1. CrAlLa$_3$Se$_7$ (space group P1, triclinic): r²SCAN+rVV10 spacing between the uppermost valence band and the next one of like spin 0.01 eV
2. AuBiSe$_2$ (space group R-3m, rhombohedral): r²SCAN+rVV10 theoretical VBM–CBM gap 0.90 eV